Hf3As2Te2 in R-3m by r2SCAN+rVV10 => magnetic moment 0.00 μ_B/atom
Mn11SiO24 in Cmmm, No. 65 by r2SCAN+U => magnetic moment 0.00 μ_B/atom
LiPbGaF6 in P312 by r2SCANh => ΔHf -2.91 eV per atom
lithium borofluoride (LiBF4) in Cc, No. 9 by r2SCAN => ion-clamped dielectric constant (r²SCAN) 1.59
rubidium lead trichloride (RbPbCl3) in P6_3, No. 173 by r2SCAN+rVV10 => ΔHf -1.73 eV per atom
RbBr7 in Cm, No. 8 by r2SCAN+rVV10 => density 3.72 g cm⁻³, cohesive energy per atom 1.90 eV per atom
CsRbSe in P4/nmm by r2SCAN+rVV10 => density 3.63 g cm⁻³, E_hull (compound itself excluded from the hull) 12 meV per atom, cohesive energy per atom 2.72 eV per atom
YbAuAs in P63mc, no spin by r2SCAN => volume 21.6 Å^3/atom
CoMnVN3 in Cc, No. 9 by r2SCAN => density 5.12 g cm⁻³, cohesive energy per atom 5.08 eV per atom, N(EF) 0.176 per eV per atom
Sr2CdSb2 in Cmc2_1, No. 36 by HSE06 => volume 34.1 Å^3/atom
LiAlTiO4 in Imma, No. 74 by HSE06 => theoretical bandgap energy 4.34 eV
AgMnF3 in Pnma, No. 62 by r2SCAN+U => max. AM spin splitting 0.05 eV, average AM spin splitting 0.007 eV, altermagnetic (AM) stabilisation energy ΔE = min(E_non-AM) − min(EAM) 3.7 meV per magnetic atom
Hf7Ti3O20 in P-1, No. 2 by HSE06 => theoretical bandgap energy 4.94 eV
Na4FeO3 in Cm, No. 8 by r2SCAN => maximum on-site magnetic moment 3.08 μ_B, magnetization 0.00 T, E(lowest non-FM order) − E(FM) -26 meV per magnetic atom
Cs2SrBr4 in Pbam by r2SCAN+rVV10 => volume 42.1 Å^3/atom
Ca3BN3 in P4/mmm by a fit to the RPA's screening (on r2SCAN's bands) => inverse screening length 1.35 Å⁻¹